First-principles data

We ran GGA-PBEsol on Cd2SSe (P3m1) and found that its mean atomic volume is 26.5 Å3/atom.

We ran PET-MAD-S 1.6+D3(BJ) (machine-learned potential) on ordered Mg0.5Zn0.5O (R3m) (under an applied pressure of 4 GPa) and found that its mean atomic volume is 11.4 Å3/atom.

When CuZn3SbO6 (R-3c) is calculated with GGA-PBEsol, the mean atomic volume is 12.1 Å3/atom.

When K1 La1 O6 Sn2 (I-42m) is calculated with GGA-PBEsol, the mean atomic volume is 13.2 Å3/atom.

When ordered K0.5Li0.5Te (P6_3/mmc) (under an applied pressure of 1.5 GPa) is calculated with PBE+D4, the mean atomic volume is 31.4 Å3/atom.

When wolframite-type ScTaO4 (P2/c) (+1.6% biaxial strain in the (100) plane) is calculated with GGA-PBEsol, the mean atomic volume is 11.7 Å3/atom.

When As3 Ga3 In1 P1 (Pmm2) (-1.5% uniaxial deformation along [010]) is calculated with PET-OMAD-S (machine-learned potential), the mean atomic volume is 23.2 Å3/atom.

When S1 Se6 Tl8 W1 (P3m1) is calculated with rVV10, the mean atomic volume is 31.1 Å3/atom.